With PBEsol, we obtain for ordered Hg$_{0.5}$Cd$_{0.5}$Se$_{0.5}$Te$_{0.5}$ in R3m a formation energy of -0.29 eV/atom.
With SG4, we obtain for AuIn$_{4}$P$_{2}$ in C2/m a formation energy of -0.01 eV/atom.
Calculations on InYS$_{2}$ in Cmme with PBEsol yield a formation energy of -1.26 eV/atom.
Calculations on RuPt$_{2}$Ni$_{2}$Al$_{5}$ in P4mm with PET-OMat-S (machine-learned potential) yield a formation energy of -0.79 eV/atom.
Calculations on La$_{6}$SiC$_{2}$I$_{6}$ in C2/m with SevenNet-l3i5+D3(BJ) (machine-learned potential) yield a formation energy of -1.21 eV/atom.
Calculations on ordered Hf$_{0.75}$Ti$_{0.25}$S$_{0.5}$Se$_{1.5}$ in P3m1 with SOGGA11 (remark: doubtful: it includes the strain energy of another functional's geometry) yield a formation energy of -1.34 eV/atom.
With SevenNet-l3i5+D3(BJ) (machine-learned potential), we obtain for Hf$_{2}$TeOH$_{2}$Br$_{2}$ in Pm a formation energy of -1.41 eV/atom.
Calculations on Sr$_{2}$RhZn in P2$_{1}$/m with LDA (remark: doubtful: it includes the strain energy of another functional's geometry) yield a formation energy of -0.26 eV/atom.
With optB88-vdW, we obtain for Pb$_{2}$H$_{6}$Zn in P2$_{1}$/c a formation energy of 0.30 eV/atom.
Calculations on InIrF$_{6}$ in R$\bar{3}$ with RPA@r2SCAN yield a formation energy of -2.00 eV/atom.
With HSE06, we obtain for Y3Cu4Al2 in C2/m a formation energy of -0.38 eV/atom.
With OFR2, we obtain for CsHgScF$_{6}$ in P312 a formation energy of -2.84 eV/atom.